1. CoHfSi (P4/nmm, No. 129), neutral Hf-site vacancy (VHf), 24-atom supercell: DFT (r2SCAN) DOS within ~0.4 eV of EF 0.572 states/eV per atom